compound & space group & case & theory & remark & result & observed \\
\hline
Heusler NbRu2Al & - & - & vdW-DF3-opt1 & - & near-Fermi-level density of states (DOS, window half-width ≈ 0.2 eV) 0.080 states/eV per atom & - \\
intermetallic Zr2ZnGa & #123 & on the lattice of Zr2ZnAl & optPBE-vdW & - & near-Fermi-level density of states (DOS, window half-width ≈ 0.2 eV) 0.786 states/eV per atom; mean Fermi velocity ⟨v_F⟩ 3.433 10⁵ m/s & - \\
MgMn2NAs & #63 & - & WC & - & near-Fermi-level density of states (DOS, window half-width ≈ 0.2 eV) 0.896 states/eV per atom & - \\
intermetallic Li2CuBi & #216 & - & DFT (PBEsol) & - & near-Fermi-level density of states (DOS, window half-width ≈ 0.2 eV) 0.041 states/eV per atom; Hill shear modulus 27.97 GPa; VRH Young's modulus 70.79 GPa; elastic stiffness coefficient c11 66.14 GPa; elastic stiffness coefficient c12 42.39 GPa; elastic stiffness coefficient c44 49.04 GPa & - \\
Ta2W3C2N3 & #156 & - & hybrid DFT (HSE06) & - & near-Fermi-level density of states (DOS, window half-width ≈ 0.2 eV) 0.159 states/eV per atom & - \\
Ta2WCO2 & #38 & - & DFT (r2SCAN) & - & near-Fermi-level density of states (DOS, window half-width ≈ 0.2 eV) 0.499 states/eV per atom; Drude plasma energy ħω_p averaged over directions 3.984 eV; product of resistivity and electron mean free path, averaged over directions 12.33 10⁻¹⁶ Ω m² & - \\
La2CoGe & R3m & on the lattice of La2CoSi & DFT (PBEsol) & - & near-Fermi-level density of states (DOS, window half-width ≈ 0.2 eV) 1.060 states/eV per atom; mean Fermi velocity ⟨v_F⟩ 2.301 10⁵ m/s & - \\
Sc2CH2 & P-3m1 & - & rMS-RPBEl & - & near-Fermi-level density of states (DOS, window half-width ≈ 0.2 eV) 0.116 states/eV per atom & - \\
iron silicide (Fe2Si) & #164 & - & AM05 & - & near-Fermi-level density of states (DOS, window half-width ≈ 0.2 eV) 0.631 states/eV per atom; spin polarization around the Fermi energy 42.18 %; maximum spin magnetic moment on a single atom 2.553 Bohr magnetons & - \\
titanium tantalum silicide (TiTa3Si2) & #42 & +1% biaxial strain in the (001) plane & HSEsol & - & near-Fermi-level density of states (DOS, window half-width ≈ 0.2 eV) 0.444 states/eV per atom; ΔE vs. the undeformed cell 4.332 meV/atom; ⟨σ_∥⟩ (tension positive) 4.417 GPa & - \\
intermetallic PdIn2 & #166 & on the lattice of AgIn2 & hybrid DFT (HSE06) & - & near-Fermi-level density of states (DOS, window half-width ≈ 0.2 eV) 0.348 states/eV per atom; mean Fermi velocity ⟨v_F⟩ 10.24 10⁵ m/s & - \\
HfSeTe & #156 & +3.6% uniaxial strain along [11-20] & DFT (LDA) & - & near-Fermi-level density of states (DOS, window half-width ≈ 0.2 eV) 0.228 states/eV per atom & - \\
intermetallic ZrNiAgAl & #164 & - & hybrid DFT (HSE06) & - & near-Fermi-level density of states (DOS, window half-width ≈ 0.2 eV) 0.389 states/eV per atom; Hill shear modulus 63.31 GPa; VRH Young's modulus 163.9 GPa; elastic stiffness coefficient c11 232.7 GPa; elastic stiffness coefficient c12 91.16 GPa; elastic stiffness coefficient c13 80.67 GPa & - \\
MgPd3Pt2 & P-3m1 & - & GAM & - & near-Fermi-level density of states (DOS, window half-width ≈ 0.2 eV) 1.052 states/eV per atom; Hill shear modulus 32.19 GPa; VRH Young's modulus 89.26 GPa; elastic stiffness coefficient c11 232.1 GPa; elastic stiffness coefficient c12 104.2 GPa; elastic stiffness coefficient c13 57.02 GPa & - \\
rhombohedral LaFeO3 & - & - & vdW-DF-C09 & - & near-Fermi-level density of states (DOS, window half-width ≈ 0.2 eV) 0.639 states/eV per atom; spin polarization around the Fermi energy -49.76 %; maximum spin magnetic moment on a single atom 3.028 Bohr magnetons & LaFeO3 (Pnma): ordered moment 4.6 μB (for Fe) \\
Nb2Ti2CN & #6 & - & WC & - & near-Fermi-level density of states (DOS, window half-width ≈ 0.2 eV) 0.492 states/eV per atom & - \\
W4TaN5 & P-6m2 & - & WC & - & near-Fermi-level density of states (DOS, window half-width ≈ 0.2 eV) 0.418 states/eV per atom & - \\
NiAl3 & Pmmm & - & rev-vdW-DF2 & - & near-Fermi-level density of states (DOS, window half-width ≈ 0.2 eV) 0.419 states/eV per atom & - \\
MoSSe & #11 & - & optB86b-vdW & - & near-Fermi-level density of states (DOS, window half-width ≈ 0.2 eV) 0.241 states/eV per atom & - \\
intermetallic SrPtZn2 & #166 & on the lattice of SrPtAl2 & DFT (PBEsol) & - & near-Fermi-level density of states (DOS, window half-width ≈ 0.2 eV) 0.469 states/eV per atom; mean Fermi velocity ⟨v_F⟩ 5.927 10⁵ m/s; Drude plasma energy ħω_p averaged over directions 5.181 eV; free-carrier plasma energy in the ab plane 6.141 eV; c-axis Drude plasma frequency 2.260 eV; product of resistivity and electron mean free path, averaged over directions 14.44 10⁻¹⁶ Ω m² & - \\
barium iridium phosphide (BaIr2P2) & #139 & on the lattice of BaIr2As2 & DFT (PBEsol) & - & near-Fermi-level density of states (DOS, window half-width ≈ 0.2 eV) 0.541 states/eV per atom; Drude plasma energy ħω_p averaged over directions 4.161 eV; free-carrier plasma energy in the ab plane 4.171 eV; c-axis Drude plasma frequency 4.143 eV; product of resistivity and electron mean free path, averaged over directions 15.29 10⁻¹⁶ Ω m²; ρ_0λ within the basal plane 15.38 10⁻¹⁶ Ω m² & - \\
calcium lithium indium sulfide (CaLi2InS4) & #121 & on the lattice of CaAg2InS4 & BEEF-vdW & - & near-Fermi-level density of states (DOS, window half-width ≈ 0.2 eV) 1.007 states/eV per atom & - \\
intermetallic La4Mg3Ga & #166 & at 3 GPa & HISS & - & near-Fermi-level density of states (DOS, window half-width ≈ 0.2 eV) 0.839 states/eV per atom & - \\
Pt2CuGa & I4/mmm & - & WC & - & near-Fermi-level density of states (DOS, window half-width ≈ 0.2 eV) 0.255 states/eV per atom; mean Fermi velocity ⟨v_F⟩ 9.496 10⁵ m/s & - \\
cobalt hafnium silicide (Co2HfSi2) & #139 & +3% biaxial strain in the (100) plane, other dimensions held & DFT (LDA) & - & near-Fermi-level density of states (DOS, window half-width ≈ 0.2 eV) 0.578 states/eV per atom & - \\
intermetallic Pd2InTi & #123 & - & hybrid DFT (HSE06) & - & near-Fermi-level density of states (DOS, window half-width ≈ 0.2 eV) 0.310 states/eV per atom; mean Fermi velocity ⟨v_F⟩ 5.451 10⁵ m/s & - \\
ordered Ba0.5Sr1.5CoPdN & #69 & +1% biaxial strain in the (010) plane & DFT (PBEsol) & - & near-Fermi-level density of states (DOS, window half-width ≈ 0.2 eV) 0.440 states/eV per atom; ΔE vs. the undeformed cell 2.612 meV/atom; ⟨σ_∥⟩ (tension positive) 2.020 GPa & - \\
intermetallic Zr2CoRh & #123 & - & GAM & - & near-Fermi-level density of states (DOS, window half-width ≈ 0.2 eV) 0.921 states/eV per atom; mean Fermi velocity ⟨v_F⟩ 3.314 10⁵ m/s; spin polarization around the Fermi energy 22.01 %; maximum spin magnetic moment on a single atom 1.515 Bohr magnetons & - \\
intermetallic Al3Ni2 & #71 & +1% biaxial strain in the (100) plane & hybrid DFT (HSE06) & doubtful: it relaxed to a cell whose proportions differ from the given one's by over 8% & near-Fermi-level density of states (DOS, window half-width ≈ 0.2 eV) 0.293 states/eV per atom; ΔE vs. the undeformed cell 1.069 meV/atom; ⟨σ_∥⟩ (tension positive) 1.249 GPa & - \\
NbRuIrCo & Pmmm & +0.8% biaxial strain in the (001) plane & DFT (PBEsol) & - & near-Fermi-level density of states (DOS, window half-width ≈ 0.2 eV) 0.831 states/eV per atom; mean Fermi velocity ⟨v_F⟩ 4.152 10⁵ m/s; ΔE vs. the undeformed cell 2.461 meV/atom; ⟨σ_∥⟩ (tension positive) 3.543 GPa & - \\
beta-LiAl & - & +1.5% biaxial strain in the (110) plane & DFT (LDA) & - & near-Fermi-level density of states (DOS, window half-width ≈ 0.2 eV) 0.199 states/eV per atom; mean Fermi velocity ⟨v_F⟩ 5.471 10⁵ m/s & - \\
lead oxide (PbO2) & #141 & +3% biaxial strain in the (100) plane & r2SCAN+SOC & - & near-Fermi-level density of states (DOS, window half-width ≈ 0.2 eV) 0.627 states/eV per atom & - \\